A neutral Ge_i center in cubic germanium(IV) nitride (I-43d) (Ge-rich environment, 28 atoms per supercell) was studied in MACE-MPA-0 (machine-learned potential), where its formation energy E_f equals 6.93 eV.

Within DFT-r2SCAN, the (100) surface plane of Cu2Sb-type manganese aluminum germanide (9.6 Å thick) is found to have a near-Fermi-level density of states (DOS, window half-width ≈ 0.2 eV) of 0.386 states/eV per atom, a spin polarisation near the Fermi level of -29.43 % and a maximum local spin moment of 3.239 Bohr magnetons.

Within RPBE, monoclinic In4TeSe2S (Pm) (remark: doubtful: it includes the strain energy of another functional's geometry) is found to have a mixing enthalpy with respect to Pm In4Se3S and Pm In4Te3S of 6.855 meV per atom.

Within DFT-PBEsol, Bi substituting for Ge (site 3 of 3) in SnSi6Ge7 (R3) (1 in 21) is found to have a substitution energy of 1.50 eV.